Simulation summary

Calculations on Li2MnSnO4 [Pc] with r²SCAN yield an e$_{33}$,max of 1.30 C/m², a maximum longitudinal piezoelectric strain coefficient of 24.1 pC/N, a largest shear piezoelectric strain constant of 29.6 pC/N, a hydrostatic piezoelectric charge coefficient of 3.5 pC/N and a maximum effective transverse piezoelectric coefficient e$_{31}$,f of 1.27 C/m².